Within SCAN+rVV10, ordered Ba0.5Sr1.5Au2Sn [C2] (remark: doubtful: it includes the strain energy of another functional's geometry) is found to have a Ba2Au2Sn–Sr2Au2Sn mixing energy (Immm endmembers as reference) of 7.384 meV/atom.